We ran MACE-MPA-0 (machine-learned potential) on Cr1 Rb1 Se4 Sn1 (P1) (P1 site ordering, fraction of unlike pairs = 56%) and found that its formation enthalpy is -0.68 eV per atom.
When C1 Hf6 (P-31m) is calculated with DFT-LDA, the formation enthalpy is -0.25 eV per atom.
We ran r2SCAN meta-GGA on Hg1 Pb5 S3 Te3 (P3m1) and found that its formation enthalpy is -0.47 eV per atom.
When Al3NiPt (P3m1) is calculated with DFT (PBEsol), the formation enthalpy is -0.80 eV per atom.
We ran r2SCAN meta-GGA on O3 Pb1 Ti1 (R-3c) and found that its formation enthalpy is -2.56 eV per atom. As measured, O3 Pb1 Ti1 (distorted CaTiO3 type, P4mm) has a formation enthalpy of -286.5 kcal/mol (298 K).
When WAl3 (I4/mmm) is calculated with mBEEF, the formation enthalpy is -0.12 eV per atom.
We ran r2SCAN meta-GGA on Cd3 Se5 Te1 Zn3 (C2/m) and found that its formation enthalpy is -0.51 eV per atom.
We ran HSE06 hybrid DFT on Cu2 Fe3 Pt3 (Cmmm) and found that its formation enthalpy is -0.34 eV per atom.
We ran DFT (PBEsol) on MoPb3S6Se2 (C2/m) and found that its formation enthalpy is -0.14 eV per atom.
We ran HSE06 hybrid DFT on Ba1 Ir1 O6 Pt1 (P312) (remark: doubtful: it includes the strain energy of another functional's geometry) and found that its formation enthalpy is -1.14 eV per atom.
We ran HSE06+D3(BJ) on C5H3Cl2N (Fmm2) and found that its formation enthalpy is -0.07 eV per atom.
We ran DFT-LDA on Ag2 Au1 Sn1 (P3m1) and found that its formation enthalpy is 0.09 eV per atom.